Calculated properties

RPBE//rev-vdW-DF2 predicts that Ti5Si4 (space group P41212) has a ΔH_f(298 K), harmonic approximation of -0.768 eV per atom. optB88-vdW//rev-vdW-DF2 predicts that Zr3O (space group R-3c) (remark: not checked against measurements) has a harmonic formation enthalpy at 298 K relative to solid Zr and gaseous O2 at 1 bar of -1.511 eV per atom. optB88-vdW//rev-vdW-DF2 gives TiAl2 (space group I41/amd) a ΔH_f(298 K), harmonic approximation of -0.438 eV per atom. optB88-vdW//rev-vdW-DF2 gives Hf3P (space group P42/n) (remark: not checked against measurements) a formation enthalpy at 298 K including harmonic vibrational contributions, with solid Hf and black phosphorus as reference states of -0.778 eV per atom. RPBE//rev-vdW-DF2 gives β′-molybdenum(VI) oxide (remark: not checked against measurements) a harmonic formation enthalpy at 298 K relative to solid Mo and gaseous O2 at 1 bar of -1.767 eV per atom. rev-vdW-DF2 predicts that V8N (space group P42/mnm) (remark: not checked against measurements) has a harmonic formation enthalpy at 298 K relative to solid V and gaseous N2 at 1 bar of -0.362 eV per atom. optB88-vdW//rev-vdW-DF2 predicts that gamma-brass Cu5Zn8 (remark: not checked against measurements) has a ΔH_f(298 K), harmonic approximation of -0.095 eV per atom. rev-vdW-DF2 gives quartz (silica) (space group P3221) (remark: not checked against measurements) a harmonic formation enthalpy at 298 K relative to solid Si and gaseous O2 at 1 bar of -2.857 eV per atom. r2SCAN+rVV10//rev-vdW-DF2 predicts that tau-Co23B6 (remark: not checked against measurements; a lower electronic state may exist) has a ΔH_f(298 K), harmonic approximation of -0.117 eV per atom. optB88-vdW//rev-vdW-DF2 predicts that CdCl2-type cobalt(II) chloride (space group R-3m) (remark: not checked against measurements; open d shells are described poorly without a U) has a harmonic formation enthalpy at 298 K relative to solid Co and gaseous Cl2 at 1 bar of -0.796 eV per atom. rev-vdW-DF2 predicts that Ta2Si (space group I4/mcm) has a ΔH_f(298 K), harmonic approximation of -0.519 eV per atom. rev-vdW-DF2 gives divanadium carbide (space group Pbcn) (remark: not checked against measurements) a ΔH_f(298 K), harmonic approximation of -0.535 eV per atom. r2SCAN+rVV10//rev-vdW-DF2 gives Ti3Al (space group P63/mmc) a ΔH_f(298 K), harmonic approximation of -0.310 eV per atom. optB88-vdW//rev-vdW-DF2 gives IrP2 (space group P21/c) (remark: not checked against measurements) a formation enthalpy at 298 K including harmonic vibrational contributions, with solid Ir and black phosphorus as reference states of -0.713 eV per atom. optB88-vdW//rev-vdW-DF2 predicts that Nb2Al (space group P42/mnm) has a ΔH_f(298 K), harmonic approximation of -0.278 eV per atom. optB88-vdW//rev-vdW-DF2 gives fluorite-type cobalt disilicide (space group Fm-3m) a ΔH_f(298 K), harmonic approximation of -0.361 eV per atom.